RuCo2PdSi8 (P4/mmm), at 8 GPa by DFT-PBE => cell volume per atom 13.5 Å3/atom